{"formula": "tetragonal Cd2ZnTe3", "sg": "I-4m2, no. 119", "xc": "DFT-PBE", "cell length a [Å]": 4.571, "c [Å]": 19.48, "crystal density [g/cm3]": 5.491, "average nearest-neighbor distance ⟨dNN⟩ [Å]": 2.780}
{"formula": "rhombohedral Fe3Co3Si2", "sg": "R3m, no. 160", "case": "biaxial ε∥ = -4.5%, (0001) plane", "xc": "DFT-r2SCAN", "remark": "doubtful", "electronic DOS in a window of about ±0.2 eV centered on the Fermi energy [states/eV per atom]": 0.176, "spin polarisation near the Fermi level [%]": 85.65}
{"formula": "monoclinic ordered W0.5Mo0.5O3", "sg": "P2_1, no. 4", "xc": "DFT-PBEsol", "volume [Å^3/atom]": 14}
{"formula": "hexagonal HgBeS2", "sg": "P-6m2, no. 187", "xc": "rVV10", "crystal density [g/cm3]": 5.597, "average nearest-neighbor distance ⟨dNN⟩ [Å]": 2.208, "cell length a [Å]": 3.733, "c [Å]": 13.46, "⟨d⟩ from the Hg site to its 3 NNs [Å]": 2.684}
{"formula": "monoclinic ordered Sc0.8Al0.2N", "sg": "C2/m, no. 12", "case": "biaxial ε∥ = +2%, (010) plane", "xc": "DFT-PBE", "volume [Å^3/atom]": 11}
{"formula": "monoclinic SnSi2O6", "sg": "C2, no. 5", "xc": "GW (G0W0 from PBE)", "calculated lowest direct band-gap energy E_dir [eV]": 6.370}
{"formula": "GeSi7C8", "sg": "R3m", "case": "-3% uniaxial strain along [0001]", "xc": "DFT-PBE", "mh* (harmonic average over directions) [mₑ]": 0.595, "energy relative to the unstrained structure [meV atom⁻¹]": 15.96, "uniaxial stress (tension positive) [GPa]": -16.02}
{"formula": "Hf3CoNiSi3", "sg": "Amm2", "xc": "SevenNet-0 (machine-learned potential)", "remark": "without LO-TO splitting", "ω_max(Γ) [cm⁻¹]": 390}
{"formula": "orthorhombic Ba3B2As4", "sg": "P2_12_12_1, no. 19", "xc": "SevenNet-l3i5+D3(BJ) (machine-learned potential)", "volume [Å^3/atom]": 31}
{"formula": "CsI", "sg": "Fm-3m", "case": "-3% biaxial strain in the (001) plane", "xc": "MACE-MPA-0 (machine-learned potential)", "lowest optical phonon frequency at Γ (imaginary shown as negative) [cm⁻¹]": 53.36}
{"formula": "YLuCl6", "sg": "C2", "case": "+0.5% uniaxial strain along [100]", "xc": "PBE+D3(BJ)", "remark": "without LO-TO splitting", "ω_max(Γ) [cm⁻¹]": 262}
{"formula": "Ba2YTaO6", "sg": "P4/mmm", "xc": "CHGNet 0.3.0 (machine-learned potential)", "volume [Å^3/atom]": 16}
{"formula": "monoclinic NiBi2", "sg": "C2/m, no. 12", "case": "biaxial ε∥ = -0.8%, (001) plane", "xc": "SevenNet-0 (machine-learned potential)", "energy relative to the unstrained structure [meV atom⁻¹]": 0.507, "average in-plane stress (σxx + σyy)/2 (tensile > 0) [GPa]": -0.423}
{"formula": "orthorhombic SnSb", "sg": "Pmna, no. 53", "case": "biaxial ε∥ = -3%, (001) plane", "xc": "DFT-PBEsol", "distance from tin to the furthest atom in its first coordination sphere [Å]": 3.231, "out-of-plane strain normal to (001) [%]": 3.195}
{"formula": "SiO2", "sg": "Fddd", "case": "+1.2% uniaxial strain along [001]", "xc": "DFT-PBEsol", "distance from oxygen to the furthest atom in its first coordination sphere [Å]": 1.628, "mean strain normal to the load axis [%]": -0.483}
{"formula": "HfSi4C5", "sg": "R3m", "xc": "PET-OMat-S (machine-learned potential)", "GH [GPa]": 94.90, "VRH-averaged elastic modulus E [GPa]": 243.8, "ν_VRH": 0.284, "longitudinal wave speed cL in a polycrystal [km/s]": 7.799, "polycrystalline transverse sound velocity [km/s]": 4.282, "θD^el [K]": 634.1}